Ba2NF in R-3m, rhombohedral, at p = 4 GPa | DFT-PBEsol | volume per atom: 20.9 A^3/atom
TaSnTiSe6 in P3m1, trigonal | r²SCAN+D3(BJ) | enthalpy of formation: -0.85 eV atom⁻¹
W4HfSe10 in P-3m1, trigonal | rVV10 | enthalpy of formation: -0.38 eV atom⁻¹
Ta5VC3 in P3m1 | r²SCAN+D3(BJ)-ATM | enthalpy of formation: -0.68 eV atom⁻¹